Simulation summary

Sr₂PbPuO₆ (space group No. 14) by r²SCAN → electron DOS mass mde 10 mₑ, electron effective density of states (Nc) at 300 K 8.5e+20 cm^-3, ΔE to next CB (same spin) 0.00 eV, effective mass of a hole (m*h) 13 mₑ, valence-band density-of-states effective mass 9.5 mₑ, effective valence band density of states (300 K) 7.3e+20 cm^-3
Sr₃SeO₆ (space group No. 148) by r²SCAN → electron DOS mass mde 0.65 mₑ, electron effective density of states (Nc) at 300 K 1.3e+19 cm^-3, energy difference between the first and second conduction bands 2.25 eV, effective mass of a hole (m*h) 4.2 mₑ, valence-band density-of-states effective mass 11 mₑ, effective valence band density of states (300 K) 8.6e+20 cm^-3
YIrH₆ (space group No. 166) by r²SCAN → electron DOS mass mde 3.5 mₑ, electron effective density of states (Nc) at 300 K 1.7e+20 cm^-3, energy difference between the first and second conduction bands 1.14 eV, effective mass of a hole (m*h) 0.37 mₑ, valence-band density-of-states effective mass 0.71 mₑ, effective valence band density of states (300 K) 1.5e+19 cm^-3
NaLi2AcAs2 (space group P-3m1) by r²SCAN → electron DOS mass mde 1.4 mₑ, electron effective density of states (Nc) at 300 K 4.3e+19 cm^-3, energy difference between the first and second conduction bands 1.56 eV, effective mass of a hole (m*h) 0.54 mₑ, valence-band density-of-states effective mass 0.94 mₑ, effective valence band density of states (300 K) 2.3e+19 cm^-3
Rb₂Mg(SO₄)₂·6H₂O (space group No. 14) by r²SCAN → electron DOS mass mde 0.52 mₑ, electron effective density of states (Nc) at 300 K 9.4e+18 cm^-3, energy difference between the first and second conduction bands 0.84 eV, valence-band density-of-states effective mass 34 mₑ, effective valence band density of states (300 K) 5e+21 cm^-3, ΔE(VB1–VB2) 0.00 eV
RbInS2 (space group I4/mcm) by r²SCAN+rVV10 → electron DOS mass mde 0.32 mₑ, electron effective density of states (Nc) at 300 K 4.6e+18 cm^-3, energy difference between the first and second conduction bands 1.42 eV, effective mass of a hole (m*h) 1.3 mₑ, valence-band density-of-states effective mass 2.9 mₑ, effective valence band density of states (300 K) 1.2e+20 cm^-3
CsTiCl₅ (space group No. 44) by r²SCAN+rVV10 → electron DOS mass mde 19 mₑ, electron effective density of states (Nc) at 300 K 2.1e+21 cm^-3, energy difference between the first and second conduction bands 0.00 eV, effective mass of a hole (m*h) 3.8 mₑ, valence-band density-of-states effective mass 4.4 mₑ, effective valence band density of states (300 K) 2.3e+20 cm^-3
CsHgPdF5 (space group Imma) by r²SCAN → electron DOS mass mde 1.5 mₑ, electron effective density of states (Nc) at 300 K 4.6e+19 cm^-3, energy difference between the first and second conduction bands 0.07 eV, effective mass of a hole (m*h) 1.6 mₑ, valence-band density-of-states effective mass 3.9 mₑ, effective valence band density of states (300 K) 2e+20 cm^-3